Simulation summary

[DFT (r2SCAN)] RhTe in Fm-3m: density = 9.47 g/cc, crystal binding energy relative to isolated atoms = 3.96 eV/atom, density of states at the Fermi level = 0.83 per eV per atom
[DFT (r2SCAN)] Li2Pt3B in P4_332: density = 12.95 g/cc, ΔE vs. competing phases = -2 meV/atom, crystal binding energy relative to isolated atoms = 4.99 eV/atom, density of states at the Fermi level = 0.31 per eV per atom
[DFT (r2SCAN)] Sr2ZrTiO6 in P2_1/c: density = 5.28 g/cc, ΔE vs. competing phases = 13 meV/atom, crystal binding energy relative to isolated atoms = 6.61 eV/atom
[r2SCAN+rVV10] thortveitite-type Sc2Si2O7: density = 3.41 g/cc, ΔE vs. competing phases = -34 meV/atom, crystal binding energy relative to isolated atoms = 6.95 eV/atom; vs experiment: density 3.39 g/cm³
[DFT (r2SCAN)] Pb4Er4HgSe11 in C2/m: density = 7.64 g/cc, ΔE vs. competing phases = 15 meV/atom
[DFT (r2SCAN)] La3Y2N in P6_3/mmc: density = 5.92 g/cc, crystal binding energy relative to isolated atoms = 4.70 eV/atom
[r2SCAN+rVV10] AgScS2 in Fd-3m: density = 4.71 g/cc, ΔE vs. competing phases = 30 meV/atom, crystal binding energy relative to isolated atoms = 4.79 eV/atom
[DFT (PBEsol)] Sc2TcAg2 in I4/mmm: density = 7.68 g/cc, density of states at the Fermi level = 0.65 per eV per atom
[DFT (r2SCAN)] Cs3AuHg in R3c: density = 4.47 g/cc, ΔE vs. competing phases = 40 meV/atom, crystal binding energy relative to isolated atoms = 1.40 eV/atom, density of states at the Fermi level = 0.40 per eV per atom
[r2SCAN+rVV10] Na4HgAs2 in R-3m: density = 3.80 g/cc, ΔE vs. competing phases = -24 meV/atom, crystal binding energy relative to isolated atoms = 2.12 eV/atom
[DFT (r2SCAN)] SrVHO2 in P4/mmm: density = 5.04 g/cc, ΔE vs. competing phases = -46 meV/atom, crystal binding energy relative to isolated atoms = 5.18 eV/atom
[r2SCAN+rVV10] Ce3SnC in Pm-3m: density = 7.39 g/cc, ΔE vs. competing phases = -77 meV/atom, crystal binding energy relative to isolated atoms = 5.44 eV/atom, density of states at the Fermi level = 0.90 per eV per atom
[r2SCAN+rVV10] KNa2BP2 in Pnnm: density = 1.74 g/cc, ΔE vs. competing phases = 32 meV/atom, crystal binding energy relative to isolated atoms = 3.23 eV/atom
[DFT (r2SCAN)] KCaF3 in Pm-3m: density = 2.63 g/cc, ΔE vs. competing phases = 30 meV/atom, crystal binding energy relative to isolated atoms = 4.80 eV/atom; vs experiment: KCaF3 (Pnma): density 2.67 g/cm³ (single crystal, laser host, lightly Yb-doped)
[DFT (r2SCAN)] NaAu in R-3m: density = 8.57 g/cc, crystal binding energy relative to isolated atoms = 2.60 eV/atom, density of states at the Fermi level = 0.272 per eV per atom
[r2SCAN+rVV10] Cu4TeS3 in P-43m: density = 5.34 g/cc, ΔE vs. competing phases = 4 meV/atom, crystal binding energy relative to isolated atoms = 3.77 eV/atom, density of states at the Fermi level = 0.51 per eV per atom
[DFT (r2SCAN)] KZn2(BO3)Br2 in R32: density = 3.19 g/cc, ΔE vs. competing phases = -10 meV/atom, crystal binding energy relative to isolated atoms = 4.28 eV/atom
[r2SCAN+rVV10] Rb2MgTe2 in Ibam: density = 3.73 g/cc, ΔE vs. competing phases = -32 meV/atom, crystal binding energy relative to isolated atoms = 2.94 eV/atom
[DFT (r2SCAN)] CdBrF in P4/nmm: density = 5.92 g/cc, ΔE vs. competing phases = 70 meV/atom, crystal binding energy relative to isolated atoms = 2.80 eV/atom
[DFT (r2SCAN)] YBr4O(ClO2) in Pc: density = 3.74 g/cc, ΔE vs. competing phases = 254 meV/atom, crystal binding energy relative to isolated atoms = 3.04 eV/atom
[rev-vdW-DF2] CsSnF3 in R3c: density = 4.55 g/cc, ΔE vs. competing phases = 20 meV/atom
[DFT (r2SCAN)] BaPtS6 in R-3: density = 4.97 g/cc, ΔE vs. competing phases = 22 meV/atom, crystal binding energy relative to isolated atoms = 3.97 eV/atom
[DFT (r2SCAN)] MgNi6ZnN2 in Fm-3m: density = 7.40 g/cc, ΔE vs. competing phases = 58 meV/atom, crystal binding energy relative to isolated atoms = 4.25 eV/atom, density of states at the Fermi level = 0.52 per eV per atom
[DFT (r2SCAN)] ScAu2 in I4/mmm: density = 13.27 g/cc, ΔE vs. competing phases = -94 meV/atom, crystal binding energy relative to isolated atoms = 4.50 eV/atom, density of states at the Fermi level = 0.34 per eV per atom
[r2SCAN+rVV10] UO2F2 in R-3m: density = 6.67 g/cc, ΔE vs. competing phases = -96 meV/atom, crystal binding energy relative to isolated atoms = 6.16 eV/atom; vs experiment: density 6.37 g/cm³
[vdW-DF3-opt2] Zn2P2Se6 in R-3: density = 4.90 g/cc, ΔE vs. competing phases = 14 meV/atom
[r2SCAN+rVV10] CsMnAs in P4/nmm: density = 5.16 g/cc, ΔE vs. competing phases = -134 meV/atom, crystal binding energy relative to isolated atoms = 3.11 eV/atom
[optB86b-vdW] PbZrCl2 in P-6m2: density = 5.88 g/cc, density of states at the Fermi level = 0.26 per eV per atom
[r2SCAN+rVV10] RbCd4As3 in R-3m: density = 5.90 g/cc, crystal binding energy relative to isolated atoms = 2.25 eV/atom
[DFT (r2SCAN)] scheelite-type ScVO4: density = 4.25 g/cc, ΔE vs. competing phases = 24 meV/atom, crystal binding energy relative to isolated atoms = 6.46 eV/atom; vs experiment: ScVO4 (I41/amd): density 3600 kg/m³, or 3.6 g/cm³
[DFT (r2SCAN)] Sr2CaUO6 in P21/c: density = 5.98 g/cc, ΔE vs. competing phases = -18 meV/atom, crystal binding energy relative to isolated atoms = 6.21 eV/atom
[DFT (r2SCAN)] double perovskite Ba2CaTeO6: density = 6.01 g/cc, ΔE vs. competing phases = -93 meV/atom, crystal binding energy relative to isolated atoms = 5.18 eV/atom; vs experiment: density 6.04 g/cm³ (perovskite-type, X-ray density)